Formula; Space group; Case; Theory; Workfunction [eV]
La4GeS2 (130); Cmcm; -; r²SCAN; 2.77
chromium niobium oxide Cr2NbO6; P4_2/mnm; (101) face; r²SCAN; 6.29
ThCr2Si2-type Ni2SmAs2 (001); -; NSP calculation; r²SCAN; 2.60
B2 MgDy (210); -; -; r²SCAN; 3.27
SrY2Rh9; R-3m; (01-12) surface; r²SCAN; 4.06
Ti2GaAl4Ge; C2/m; (31-2) surface; r²SCAN; 4.24
Nd2Ni2Al; Immm; (011) surface, no spin; r²SCAN; 2.59
Heusler TiRu2Si (110); -; -; r²SCAN; 4.36